Simulation summary

formula; space group; theory; result
Cd2InMo3Se8; R-3m; r2SCAN, with PBEsol+U's ε∞; "maximum zone-center phonon frequency with LO-TO splitting 239 cm-1; maximum refractive index n over all polarization directions 3.07"
stibivanite-2O (VSb₂O₅); -; r2SCAN+U, with PBEsol+U's ε∞; "maximum zone-center phonon frequency with LO-TO splitting 1019 cm-1; birefringence Δn at zero frequency 1.14"
HfVO₄; P2/c; r2SCAN+U, with HSE06's ε∞; maximum zone-center phonon frequency with LO-TO splitting 849 cm-1
Gd3GaO6; Cmc21; r2SCAN, with HSE06's ε∞; "maximum zone-center phonon frequency with LO-TO splitting 679 cm-1; width of the negative-permittivity region between 770 and 1250 cm⁻¹ 0 cm-1"
Bi₂FeS₄; Pnma; r2SCAN, with HSE06's ε∞; maximum zone-center phonon frequency with LO-TO splitting 335 cm-1
perovskite MnVO3; Pnma; r2SCAN+U, with HSE06's ε∞; "maximum zone-center phonon frequency with LO-TO splitting 798 cm-1; maximum refractive index n over all polarization directions 2.74"
MgV4O10; Amm2; r2SCAN+U, with HSE06's ε∞; "maximum zone-center phonon frequency with LO-TO splitting 1121 cm-1; width of the negative-permittivity region between 770 and 1250 cm⁻¹ 0 cm-1"
HfMoO4; P2/c; r2SCAN, with HSE06's ε∞; maximum zone-center phonon frequency with LO-TO splitting 793 cm-1
SrV₃O₇; Pmmn; r2SCAN+U, with HSE06's ε∞; "maximum zone-center phonon frequency with LO-TO splitting 1067 cm-1; birefringence Δn at zero frequency 0.494"
Gd₃GaS₆; Cmc2₁; r2SCAN, with HSE06's ε∞; maximum zone-center phonon frequency with LO-TO splitting 378 cm-1
inverse trirutile Cr₂WO₆; P4₂/mnm; r2SCAN+U+rVV10, with HSE06's ε∞; "maximum zone-center phonon frequency with LO-TO splitting 867 cm-1; total hyperbolic bandwidth 337 cm-1"
YMoO3; Pnma; r2SCAN+U+rVV10, with HSE06's ε∞; "maximum zone-center phonon frequency with LO-TO splitting 694 cm-1; maximum refractive index n over all polarization directions 2.36"
scandium chromite (ScCrO₃); Pnma; r2SCAN+U, with HSE06's ε∞; maximum zone-center phonon frequency with LO-TO splitting 797 cm-1
Tl2MnSnSe4; I-42m; r2SCAN+rVV10, with PBEsol+U's ε∞; "maximum zone-center phonon frequency with LO-TO splitting 253 cm-1; maximum refractive index n over all polarization directions 3.22"
Ni₂Mn₃O₈; C2/m; r2SCAN+U, with HSE06's ε∞; "maximum zone-center phonon frequency with LO-TO splitting 738 cm-1; birefringence Δn at zero frequency 0.71"
Fe₁₁O₁₂; P1̄; r2SCAN+U, with HSE06's ε∞; "maximum zone-center phonon frequency with LO-TO splitting 607 cm-1; birefringence Δn at zero frequency 0.807"